Computed values

With r²SCAN, we obtain for cubic Cr3Ir intermetallic (space group #223) a lattice parameter along the a axis of 4.605 Å. Experimentally, it has a = 4.685 Å (A15). Calculations on trigonal iron nickel selenide (FeNiSe2) (space group #164) with GGA-PBEsol yield a lattice parameter along the a axis of 3.589 Å, a length of lattice vector c of 5.111 Å, a volumetric mass density of 7.936 g cm⁻³, an avg. NN distance r_NN of 2.416 Å and a shortest interatomic contact of 2.397 Å. With GGA-PBEsol, we obtain for Co4Ag5Sn3 (space group P3m1) a lattice parameter along the a axis of 4.414 Å, a length of lattice vector c of 11.09 Å, a volumetric mass density of 10.04 g cm⁻³, an avg. NN distance r_NN of 2.593 Å and an average bond length from Co to its 8 closest atoms of 2.682 Å. With r²SCAN, we obtain for Fe substituting for Co in Co2NiSi6 (space group P-3m1) (25% Fe) a lattice parameter along the a axis of 3.762 Å, a length of lattice vector c of 9.271 Å, a mean distance between the dopant and its 8 nearest neighbours of 2.301 Å and a change in average atomic volume of 0.314 %. With GGA-PBEsol, we obtain for orthorhombic Cu2MnSn intermetallic (space group #63) a lattice parameter along the a axis of 5.489 Å, a unit cell dimension b of 9.613 Å, a length of lattice vector c of 4.305 Å, a volumetric mass density of 8.794 g cm⁻³, an avg. NN distance r_NN of 2.612 Å and a shortest interatomic contact of 2.547 Å. Calculations on trigonal vanadium cobalt silicide (VCo2Si6) (space group #164) with GGA-PBE yield a lattice parameter along the a axis of 3.652 Å and a length of lattice vector c of 10.66 Å. Calculations on Pb substituting for In in LaPd2In (space group P63/mmc) (1 in 8) with GGA-PBEsol yield a lattice parameter along the a axis of 4.639 Å, a length of lattice vector c of 9.190 Å, a mean distance between the dopant and its 6 nearest neighbours of 2.826 Å and a change in average atomic volume of 0.354 %. With GGA-PBEsol, we obtain for a substitutional Bi impurity at the Ge site in rhombohedral CsGeBr3 (space group #160) (substituted fraction x = 1/7) a lattice parameter along the a axis of 7.810 Å, a length of lattice vector c of 9.557 Å, a mean distance between the dopant and its 6 nearest neighbours of 2.851 Å and a change in average atomic volume of 0.644 %. Calculations on a substitutional P impurity at the Se site (next to 2 Mo and 1 W) in monoclinic ordered W0.5Mo0.5S1.5Se0.5 (space group #6) (substituted fraction x = 1/4) with PBE+D3(BJ) yield a lattice parameter along the a axis of 5.515 Å, a unit cell dimension b of 3.183 Å, a length of lattice vector c of 12.10 Å, a mean distance between the dopant and its 3 nearest neighbours of 2.407 Å and a change in average atomic volume of -1.649 %. Calculations on O substituting for N (next to 3 Al and 3 Sc) in Sc3Al2N5 (space group R-3m) (6.67% O) with GGA-PBE yield a lattice parameter along the a axis of 3.073 Å, a length of lattice vector c of 37.78 Å, a mean distance between the dopant and its 6 nearest neighbours of 2.232 Å and a change in average atomic volume of -0.145 %. Calculations on rhombohedral GeSb2S2Te2 (space group #160) with rev-vdW-DF2 yield a lattice parameter along the a axis of 4.092 Å, a length of lattice vector c of 39.07 Å, a volumetric mass density of 5.589 g cm⁻³, an avg. NN distance r_NN of 2.803 Å and an average layer spacing d_avg of 13.02 Å. Calculations on a substitutional Nb impurity at the Zr site in orthorhombic barium zirconium oxide (BaZrO3) (space group #65) (biaxial ε_∥ = +1.2% on (110), 25% Nb) with GGA-PBE yield a lattice parameter along the a axis of 5.867 Å, a unit cell dimension b of 6.056 Å, a length of lattice vector c of 4.282 Å, a mean distance between the dopant and its 6 nearest neighbours of 2.064 Å and a change in average atomic volume of -1.176 %.